First-principles data

| compound | space group | system | method | result | experiment |
|---|---|---|---|---|---|
| TaRu3 | Pm-3m, no. 221 | on the lattice of VRu3 | HSE06 | theoretical band-gap energy 0.0 eV | - |
| CrPt6Au | P4/mmm, no. 123 | spins alternating (100) planes | r²SCAN | a 3.944 Å; c 7.883 Å; mass per unit volume 19.23 g/cm³; mean NN distance 2.740 Å | - |
| CaIn2Te4 | I422, no. 97 | -1.5% biaxial strain in the (001) plane | PBEsol | V/N 32 Å^3/atom | - |
| Ga4NP2Sb | P3m1, no. 156 | - | r2SCAN+rVV10 | DOS within ~0.2 eV of EF 0.108 states/eV per atom | - |
| NiCu3 | Pmm2, no. 25 | - | HSE06 | DOS within ~0.2 eV of EF 0.295 states/eV per atom; Fermi-surface average of vF 8.688 10⁵ m/s | - |
| RbCrSe2 | R-3m, no. 166 | - | PET-OMat-S (machine-learned potential) | G_Hill 26.07 GPa; Young's modulus E in the Hill approximation 65.23 GPa; second-order elastic constant C11 85.88 GPa; second-order elastic constant C12 25.60 GPa; second-order elastic constant C13 23.27 GPa; second-order elastic constant C33 77.68 GPa | - |
| YSc2Pd3 | P4/mmm, no. 123 | at 5 GPa | r²SCAN | theoretical band-gap energy 0.0 eV | - |
| Sc6Ru4FeCo | P4/mmm, no. 123 | +3% uniaxial strain along [100] | HSE06 | DOS within ~0.4 eV of EF 0.427 states/eV per atom; spin polarization near EF -14.43 %; largest on-site spin moment 3.093 μ_B | - |
| Al8C2S7O | Cm, no. 8 | - | PBEsol | electron band mass 0.32 m_0 | - |
| stannite-type Cu2ZnSiTe4 | - | +2.4% biaxial strain in the (001) plane | HSE06 | theoretical minimum direct band gap 0.989 eV | unstrained Cu2ZnSiTe4 (tetragonal, I-42m): band gap = 1.47 eV |
| URuGa5 | P4/mmm, no. 123 | - | PBEsol | theoretical band-gap energy 0.0 eV | - |
| PuO | R-3m, no. 166 | +0.8% uniaxial strain along [1-100] | PBEsol+SOC | net spin moment 0.0 μB per atom | - |